Within PET-MAD-S 1.6 (machine-learned potential), IrRuGe (P63/mmc) is found to have an elastic tensor component C11 of 202.8 GPa, an elastic tensor component C12 of 369.4 GPa, an elastic tensor component C13 of 127.8 GPa, an elastic tensor component C33 of 383.9 GPa and an elastic tensor component C44 of 46.14 GPa.
Cu3Sb2 (Pn-3m) was studied in PET-OMat-S (machine-learned potential), where its elastic tensor component C11 equals 76.06 GPa, its elastic tensor component C12 equals 75.94 GPa and its elastic tensor component C44 equals 1.38 GPa.